When Cs2MnCdBr6 [P-6m2] (2 + 2 superlattice) is calculated with SOGGA (remark: not the ground state), the mean electron effective mass is 2.51 electron masses.
When CaS₃Sn₂ [P3̄m1] is calculated with mBJ, the mean electron effective mass is 0.31 electron masses.
We ran r2SCAN meta-GGA on LaO₈Ta₂Y [P2/c] (2 + 2 superlattice) and found that its mean electron effective mass is 1.90 electron masses.
We ran HSE06 hybrid DFT on AsPSiZn [P4̄] (2 + 2 superlattice) and found that its mean electron effective mass is 0.38 electron masses.
When AgCdLaP₂ [P3m1] is calculated with DFT (PBEsol), the mean electron effective mass is 0.34 electron masses.
When AgAuFrKTe₂ [P3̄m1] (2 + 2 superlattice) is calculated with HSE06 hybrid DFT (remark: doubtful: the gap is so narrow that the bands may be inverted), the mean electron effective mass is 0.02 electron masses.
We ran rVV10 on O₆Sb₂U [C2/m] (remark: doubtful) and found that its mean electron effective mass is 9.16 electron masses.
When As₂Ga₃In₃P₄ [C222] (1 + 1 superlattice) is calculated with r2SCAN meta-GGA, the mean electron effective mass is 0.08 electron masses.
When ScGaNb2O8 [P2] (1 + 1 superlattice) is calculated with DFT-LDA, the mean electron effective mass is 1.70 electron masses.
When As₂CCsK [Cm] (1 + 1 superlattice) is calculated with AM05 (remark: doubtful), the mean electron effective mass is 1.05 electron masses.
We ran r2SCAN meta-GGA on GdInO3 [P-3m1] (2 + 2 superlattice) and found that its mean electron effective mass is 0.31 electron masses.
We ran DFT (PBEsol) on CSeY₂ [R3m] (remark: doubtful: the gap is so narrow that the bands may be inverted) and found that its mean electron effective mass is 0.16 electron masses.
When Bi₂Ru₃Ti₂ [R3m] is calculated with GLLB-SC (remark: doubtful), the mean electron effective mass is 0.60 electron masses.
When S₂Sn [I4̄2d] is calculated with mBJ, the mean electron effective mass is 0.61 electron masses.
When CoIrNb₂Si₂ [P4̄m2] (1 + 1 superlattice) is calculated with DFT (PBEsol) (remark: doubtful: two programs disagree under PBEsol), the mean electron effective mass is 0.19 electron masses.
When BrO₂SrY [I4mm] is calculated with vdW-DF2, the mean electron effective mass is 0.46 electron masses.